First-principles data

monoclinic HfO2 (P21/c), Ta on Hf's site next to Zr on Hf's site, charge 0, spin 1/2, about C1 symmetry, nucleus: Hf with 7 O at 2.04 to 2.26 Å, 3.29 Å from the atom with the most spin by HSE06 hybrid DFT -> N↑ − N↓ in the atom's Voronoi cell 0.001 electrons
4H-silicon carbide (P63mc, hexagonal), C-site Cl paired with F in an interstitial position, 4H polytype, charge -1, spin 1/2, on the hexagonal site of C, about C1 symmetry, nucleus: Si with 4 C at 1.88 to 1.90 Å and 1 Si at 2.64 Å, 2.64 Å from the atom with the most spin by HSE06 hybrid DFT -> N↑ − N↓ in the atom's Voronoi cell 0.056 electrons, atomic p spin population ρp (PAW sphere) 0.002 electrons, integrated d spin density inside the atomic PAW sphere 0.015 electrons